Calculated properties

orthorhombic SrCuO2; AM05; mean density of states in a window of roughly ±0.4 eV centred on E_F 0.176 states/eV per atom
Sc5N4 [R-3m], neutral Sc vacancy (site 1 of 3), 36-atom cell; DFT-PBEsol; mean density of states in a window of roughly ±0.4 eV centred on E_F 0.205 states/eV per atom
TaB [Cmcm], Zr substituting for Ta, 1 in 14; DFT-HSE06; mean density of states in a window of roughly ±0.4 eV centred on E_F 0.157 states/eV per atom
Fe4 Ge2 Yb1 [P4_2/mnm]; DFT-HSE06; mean density of states in a window of roughly ±0.4 eV centred on E_F 0.535 states/eV per atom; spin polarisation in the vicinity of the Fermi level -33.57 %; maximum local spin moment 2.846 Bohr magnetons